Simulation summary

We ran r2SCAN+rVV10 on perovskite CaTiO3 with 1 Al for Ti and 1 interstitial H in 8 formula units (lowest arrangement found, stress-free, space group P1) (remark: not checked against measurements) and found that its mean distance between calcium and its coordinating neighbours is 2.460 Å, its d_min of Ca bonds is 2.298 Å, its effective CN of Ca atoms is 7.7, its largest deviation of Ca from its ideal lattice site is 0.36 Å, its mean distance between titanium and its coordinating neighbours is 1.949 Å and its d_min of Ti bonds is 1.813 Å.
We ran r2SCAN+rVV10 on TMI on a clean Co(0001) surface (coverage 1.19 per nm², reacted: split into InCH3 (on Co) and 2 × CH3 (on Co), 2 In-C bonds opened) and found that its Bader charge of the adsorbate, summed over its original atoms is -0.57 e, its ΔΦ_ads is -1.22 eV and its absolute value of the Hirshfeld magnetic moment on the adsorbate is 0.09 μ_B.
We ran PBE0-D3(BJ)//ωB97X-D3(BJ) on the gas-phase ion-pair formation e⁻ + Al(iPr)Cl → AlCl⁻ + iPr⁺ + e⁻ (remark: not checked against measurements) and found that its 0 K thermochemical threshold energy is 8.22 eV.
We ran RPBE//rev-vdW-DF2 on the reaction Ta(NH3)I3* → Ta(NH2)(HI)I2* on N-terminated ε-TaN(10-11) (remark: only an estimate, as no saddle converged) and found that its intrinsic activation energy of the surface step, from the adsorbed reactant is 2.32 eV.
When a two-atom system of uncharged H and K in free space (most stable electronic state found, E = 0 for the dissociated atoms) is calculated with scalar-relativistic PBE0 (remark: not checked against measurements), the V(r = 1.2 Å) is 3.860 eV, the V(r = 1.3 Å) is 2.345 eV, the V(r = 1.4 Å) is 1.181 eV, the V(r = 1.5 Å) is 0.294 eV, the V(r = 1.6 Å) is -0.373 eV and the V(r = 1.8 Å) is -1.211 eV.
We ran rev-vdW-DF2 on a single Rh adatom on graphene (unreacted with the surface) (remark: the same calculation in r2SCAN+rVV10 missed its lab check) and found that its atomic binding energy to the surface, referenced to the atom in vacuum (positive if bound) is 1.89 eV.
We ran binary-encounter-Bethe (BEB) theory on Hartree-Fock orbitals with an ωB97M-V threshold on gaseous GaH(OEt) (name: ethoxohydridogallium) (remark: not checked against measurements) and found that its electron-impact total ionization cross section (TICS) at 10 eV is 0.263 Å², its electron-impact total ionization cross section (TICS) at 12 eV is 0.554 Å², its electron-impact total ionization cross section (TICS) at 15 eV is 1.45 Å², its electron-impact total ionization cross section (TICS) at 20 eV is 3.57 Å², its electron-impact total ionization cross section (TICS) at 30 eV is 6.72 Å² and its electron-impact total ionization cross section (TICS) at 50 eV is 9.47 Å².
When an extra O atom in amorphous Ta75Si25 (mean over cells, without zero-point energy) is calculated with r2SCAN (remark: not checked against measurements; the glass itself settled at a site, which makes this unsure; for H in metallic glasses such barriers are mostly above the measured ones; a learned potential made the glass), the activation energy for diffusion is 2.02 eV.
When ruthenium thermal ALD on Ru(101̄5), metal precursor Ru(C5H5)2, co-reactant NH₃ (doses: 10 Pa for 2 s then 100 Pa for 10 s, with 5 s purges) is calculated with a mean-field microkinetic model on optB88-vdW//rev-vdW-DF2 (worse than guessing on published processes) (remark: this model missed its lab check; every site acts as a step edge in the model; the precursor already loosens a ligand as it lands; the model has no sink for the precursor's carbon, so any that stays limits growth; no growth of Ru, with solid C favoured; that may be false, as this functional puts deposition too far uphill), the net Ru growth per cycle at 100 °C is 0.00 atoms/nm², the net Ru growth per cycle at 200 °C is 0.00 atoms/nm², the net Ru growth per cycle at 300 °C is 0.00 atoms/nm² and the net Ru growth per cycle at 400 °C is 0.022 atoms/nm².
We ran scalar-relativistic ωB97M-V on a two-atom system of uncharged Y and Tl in free space (most stable electronic state found, E = 0 for the dissociated atoms) (remark: not checked against measurements) and found that its V(r = 0.35 Å) is 10663.1 eV, its V(r = 0.4 Å) is 7352.6 eV, its V(r = 0.45 Å) is 5154.4 eV, its V(r = 0.5 Å) is 3676.5 eV, its V(r = 0.6 Å) is 2013.7 eV and its V(r = 0.7 Å) is 1184.3 eV.
When C on Si's site next to N on O's site in alpha-quartz SiO2 [P3221] (charge 0, spin 1/2, about C1 symmetry, nucleus: O with 2 Si at 1.62 Å, 2.71 Å from the atom with the most spin) is calculated with DD-PBE0 on HSE06 geometries, the Fermi contact hyperfine coupling a_iso of ¹⁷O is -1.62 MHz, the ¹⁷O axial hyperfine parameter b with A∥ = a + 2b is -0.90 MHz, the eQV_zz/h at the ¹⁷O nucleus is -5.84 MHz and the net spin within the atom's Voronoi cell is 0.003 electrons.
We ran ωB97M-V//PBE0-D3(BJ) on the gas-phase reaction Al(C2H5)I2 → AlI2 + C2H5 (remark: not checked against measurements) and found that its ΔH_rxn at 298 K is 317.4 kJ/mol.